A 2D sheet of zirconium disulfide was studied in DFT (LDA), where its lattice constant a equals 3.598 Å, its mean distance to the nearest neighbour equals 2.528 Å, its height between the outermost atoms equals 2.880 Å, its shortest distance from Zr to its first shell of neighbours equals 2.528 Å and its longest distance from Zr to its first shell of neighbours equals 2.528 Å.
Within PET-OMAD-S (machine-learned potential), Ge₃Si₃N₈ (C2, monoclinic) is found to have a volume of 10.4 Å³ per atom.